Task: estimate the DD-RSH-CAM result for ScAl₅N₆ (P4̄m2) ((110)-plane biaxial strain: +0.8%).
Answer: calculated band gap 4.60 eV

Q: What does DD-RSH-CAM+SOC give for BaGa₂O₄ (C2)?
A: The calculated band gap is 6.81 eV.

Q: What does TASK give for InGaPSb (P3m1) ([0001]–[11̄00] shear strain: +6.75%)?
A: The calculated band gap is 0.71 eV.

Task: estimate the HSE result for In₂Ga₂AlN₅ (R3m).
Answer: calculated band gap 1.60 eV

Task: estimate the DSH result for KIrS₂ (P3m1).
Answer: calculated band gap 2.55 eV

Task: estimate the vdW-DF2 result for MnAlF₅ (Immm).
Answer: calculated band gap 2.00 eV

Q: What does optB88-vdW give for K₂VBr₃F (Immm) (remark: not the ground state; doubtful: the gap is so narrow that the bands may be crossed or inverted)?
A: The calculated band gap is 0.05 eV.

Q: What does HSE give for CoSn2 (I4/mcm) (+2.4% uniaxial strain along [100])?
A: The calculated band gap is 0.00 eV.